DFT results

compound & symmetry & system & theory & surface energy per unit area [J m⁻²] \\
\hline
Cu2MgIn2S5 & Cm & (312) surface & DFT-r2SCAN & 0.56 \\
ThTcBr & R-3m & (0001) surface & r2SCAN+rVV10 & 0.12 \\
Mg₂ZnO₃ & Immm & (130) surface & r2SCAN+rVV10 & 1.19 \\
Li₂ReBr₆ & R3̄ & (101̄4) surface & r2SCAN+rVV10 & 0.21 \\